DFT results

With r2SCAN, we obtain for the (110) surface of PtSi (platinum silicide) (#140) (11.6 Å thick film) a work function Φ of 4.30 eV. When PtSi (Pnma) is measured, the work function is 4.97 eV.